Computed values

Task: estimate the r2SCAN+rVV10 result for C₇H₇CuINO₂ [P2₁/c].
Answer: atomic volume 11.2 A^3/atom

Q: What does r²SCAN give for BaGe₂PdZn [I-4m2]?
A: The 450 nm reflectance is 52 %, the 550 nm reflectance is 48 %, the 633 nm reflectance is 47 % and the 650 nm reflectance is 46 %.

Task: estimate the r2SCAN+rVV10 result for Bi₄SY₅ [I4/m].
Answer: interband imaginary permittivity ε″ at 0.5 eV 3.3, interband imaginary permittivity ε″ at 0.75 eV 2.2, interband imaginary permittivity ε″ at 1 eV 4.5, interband imaginary permittivity ε″ at 1.25 eV 7.7, interband imaginary permittivity ε″ at 1.5 eV 8.1 and interband imaginary permittivity ε″ at 2 eV 11

Task: estimate the r2SCAN+rVV10 result for AgAuF₈Pd₂ [P-1].
Answer: atomic volume 13.8 A^3/atom

Q: What does r²SCAN give for CaHfP₄Y₂ [P2/m]?
A: The DOS at EF with SOC is 0.11 per eV per atom and the atomisation energy per atom including spin-orbit effects is 5.33 eV per atom.

Q: What does r²SCAN give for La2Cu3AlGe4 [P-4m2]?
A: The atomic volume is 18.6 A^3/atom.

Q: What does r²SCAN give for BC₃ClCsF₉ [P2₁3]?
A: The bandgap (r2SCAN, SOC not included) is 7.39 eV.

Task: estimate the r²SCAN result for Al₃AuHf₃NiPd [P-6].
Answer: worst-axis ρ0λ 219 ×10⁻¹⁶ Ω m²

Q: What does HSE06 give for CaInVF6 [P312]?
A: The max. abs. magnetic moment per V atom (within atomic spheres) is 1.55 μB.

Q: What does r2SCAN+rVV10 give for AtCd [P-3m1]?
A: The Cd–Cd nearest-neighbor distance is 2.66 angstrom and the first-neighbor distance r(Cd–At) is 3.05 angstrom.

Task: estimate the r²SCAN result for Li₂S [Pnma].
Answer: elastic constant C11 94.3 GPa, elastic constant C12 13.2 GPa, elastic constant C13 19.3 GPa, elastic constant C22 89.6 GPa, elastic constant C23 19.3 GPa and elastic constant C33 86.7 GPa

Task: estimate the r²SCAN result for In₂Pt₂Zn₃ [P6₃/mmc].
Answer: absorption cross section per unit volume of a small sphere in water from 400 to 700 nm 27 μm²/μm³ and absorption cross section per unit volume of a small sphere in water from 700 to 1350 nm 2.6 μm²/μm³